Simulation summary

## B1 MgO, Sn_Mg, charge +1, spin 1/2, about Oh symmetry, nucleus: Mg with 6 O at 2.06 to 2.11 Å, 4.25 Å from the atom with the most spin, mean of 6 alike
r2SCAN on HSE06 geometries results
remark: this charge is never the stable one
²⁵Mg quadrupolar coupling constant CQ: -1.35 MHz
spin density integrated over the atom's Voronoi cell: 0.009 electrons

## theta-Al2O3, Mg_Al–V_O complex, charge 0, spin 1/2, on the O site with 3 Al at a mean 1.83 Å and the Al site with 6 O at a mean 1.93 Å, about C1 symmetry, nucleus: Mg with 5 O at 1.95 to 2.10 Å, part of the defect, 3.33 Å from the atom with the most spin
DD-PBE0 on HSE06 geometries results
remark: this charge is never the stable one
²⁵Mg quadrupolar coupling constant CQ: 13.4 MHz
spin density integrated over the atom's Voronoi cell: 0.111 electrons

## α-quartz SiO2 (space group P3221), Ge on Si's site next to Mg on Si's site, charge -1, spin 1/2, about C1 symmetry, nucleus: Mg with 4 O at 1.83 to 1.97 Å, part of the defect, 1.97 Å from the atom with the most spin
r2SCAN on HSE06 geometries results
remark: HSE06, which gave the structure, may spread the hole too far
²⁵Mg quadrupolar coupling constant CQ: 16.9 MHz
spin density integrated over the atom's Voronoi cell: -0.009 electrons

## zinc-blende GaP (space group F-43m), Cd on Ga's site next to Mg on Ga's site, charge -1, spin 1/2, about Cs symmetry, nucleus: Mg with 4 P at 2.45 to 2.49 Å, part of the defect, 2.49 Å from the atom with the most spin
DD-PBE0 on HSE06 geometries results
²⁵Mg quadrupolar coupling constant CQ: 5.13 MHz
spin density integrated over the atom's Voronoi cell: 0.026 electrons

## wurtzite AlN (space group P63mc), Mg on Al's site next to Zn on Al's site, charge +1, spin 3/2, about C1 symmetry, nucleus: Mg with 4 N at 1.98 to 2.25 Å, part of the defect, 2.25 Å from the atom with the most spin
HSE06 results
remark: the ground state is unsure
²⁵Mg quadrupolar coupling constant CQ: 20.3 MHz
η_EFG: 0.59
spin density integrated over the atom's Voronoi cell: 0.038 electrons
s contribution to the site's PAW-sphere spin magnetisation: -0.005 electrons
p contribution to the site's PAW-sphere spin magnetisation: 0.012 electrons
atomic d spin population ρd (PAW sphere): 0.007 electrons

## β-Ga2O3 (space group C2/m), Fe on Ga's site next to Mg on Ga's site, charge +1, spin 3/2, on the Ga site with 6 O at a mean 2.00 Å and the Ga site with 6 O at a mean 2.00 Å, about C1 symmetry, nucleus: Mg with 6 O at 1.97 to 2.20 Å, part of the defect, 3.08 Å from the atom with the most spin
r2SCAN on HSE06 geometries results
remark: the ground state is unsure; the sign means little, as η is near 1
²⁵Mg quadrupolar coupling constant CQ: 8.21 MHz